2H-aluminum nitride, nearest-neighbor Zn_{Al}–Vac_{N} pair, charge +1, spin 1/2, about Cs symmetry, nucleus: Al with 4 N at 1.88 to 1.91 Å, 2.99 Å from the atom with the most spin, mean of 2 alike | HSE06 (remark: the isotropic part lacks core polarization) | isotropic ²⁷Al hyperfine coupling a 5.92 MHz | axial ²⁷Al hyperfine coupling b (A∥ = a + 2b) 0.48 MHz